Simulation summary

| formula | system | method | remark | result |
|---|---|---|---|---|
| pristine (110) face of RuAl | ordered monolayer of the amine C10H6F17N (R-NH2 → RNH2*, R = 1H,1H,2H,2H-perfluorodecyl), 2.66 molecules per nm², 1 per cell | BEEF-vdW on rev-vdW-DF2 geometries | this kind of calculation missed its lab check; r2SCAN+rVV10's magnetism here may be an artefact; such changes were mostly too negative | Φ_coated − Φ_uncoated -0.99 eV |
| wurtzite ZnO, clean (10-10) surface | ordered monolayer of the carboxylic acid C12H25NO2 (R-COOH → RCOO* + H*, R = 11-aminoundecyl, H* on a surface anion), 4.47 molecules per nm², 3 per cell | BEEF-vdW on rev-vdW-DF2 geometries | this kind of calculation missed its lab check; such changes were mostly too negative | work function shift ΔΦ on coating (vacuum-level step, excluding band bending) -0.91 eV |
| bare Ru(0001) | ordered monolayer of the amine C10H6F17N (R-NH2 → RNH2*, R = 1H,1H,2H,2H-perfluorodecyl), 2.65 molecules per nm², 1 per cell | BEEF-vdW on rev-vdW-DF2 geometries | this kind of calculation missed its lab check; such changes were mostly too negative | Φ_coated − Φ_uncoated -1.19 eV |
| bare Ag(111) substrate | ordered monolayer of the alkyne C20H38 (R-C≡CH → RCC* + ½ H2, R = octadecyl), 5.56 molecules per nm², 2 per cell | rev-vdW-DF2 | this kind of calculation missed its lab check; such changes were mostly too negative | Φ_coated − Φ_uncoated -1.66 eV |